First-principles data

Within WC, MgBi₂O₆ (#12) (remark: doubtful: it includes the strain energy of another functional's geometry) is found to have a ΔHf of -1.02 eV per atom.

Au4SnSb (P4mm) was studied in GGA-PBEsol, where its ΔHf equals -0.05 eV per atom.

SrMg₄O₅ (#12) was studied in GGA-PBEsol, where its ΔHf equals -2.64 eV per atom.

Ti3CO8 (P1) was studied in SevenNet-0 (machine-learned potential), where its ΔHf equals -2.52 eV per atom.

Within GGA-PBEsol, Nb₆GePt (#200) is found to have a ΔHf of -0.36 eV per atom.

Within MACE-MPA-0 (machine-learned potential), Sc2Sn2O7 (C2/m) is found to have a ΔHf of -2.53 eV per atom.

Within SevenNet-l3i5 (machine-learned potential), NaAgO₂ (#15) is found to have a ΔHf of -0.62 eV per atom.

NaScAs₂O₇ (#5) was studied in r²SCAN, where its ΔHf equals -2.13 eV per atom.